* aluminum(III) oxide (R-3), (11-20) facet, 4.8 Å thin film: LDA calculated E_gap 3.3 eV; vs experimental value: bulk Al2O3 (α (sapphire), R-3c): band gap = 8.8 eV